1. gaseous BiPh2, name: diphenylbismuth: binary-encounter-Bethe (BEB) theory on G0W0 levels//ωB97X-D3(BJ) (remark: this method missed its lab check) σ_max (total electron-impact ionization) 34.0 Å²
2. gaseous Sn(hmds)(OH), name: (bis(trimethylsilyl)amido)(hydroxo)tin: binary-encounter-Bethe (BEB) theory on Hartree-Fock orbitals with an ωB97M-V threshold (remark: this method missed its lab check) σ_max (total electron-impact ionization) 31.0 Å²
3. gaseous SnH2(OH), name: dihydrido(hydroxo)tin: binary-encounter-Bethe (BEB) theory on G0W0 levels//ωB97X-D3(BJ) (remark: this method missed its lab check) σ_max (total electron-impact ionization) 6.99 Å²
4. gaseous ZnI2, name: zinc diiodide: binary-encounter-Bethe (BEB) theory on Hartree-Fock orbitals with an ωB97M-V threshold (remark: this method missed its lab check) σ_max (total electron-impact ionization) 13.0 Å²
5. gaseous Mn(CO)2, name: dicarbonylmanganese: binary-encounter-Bethe (BEB) theory on G0W0 levels//ωB97X-D3(BJ) (remark: not checked against measurements) σ_max (total electron-impact ionization) 11.4 Å², electron impact energy at maximum σ_ion 92 eV
6. gaseous H2, name: hydrogen: binary-encounter-Bethe (BEB) theory on G0W0 levels//ωB97X-D3(BJ) (remark: this method missed its lab check) σ_max (total electron-impact ionization) 0.937 Å²
7. gaseous n-C4H10, name: butane: binary-encounter-Bethe (BEB) theory on G0W0 levels//ωB97X-D3(BJ) (remark: this method missed its lab check) σ_max (total electron-impact ionization) 12.1 Å²
8. gaseous Si(OH)(OtBu)3, name: tris(tert-butoxy)(hydroxy)silane: binary-encounter-Bethe (BEB) theory on G0W0 levels//ωB97X-D3(BJ) (remark: this method missed its lab check) σ_max (total electron-impact ionization) 44.8 Å²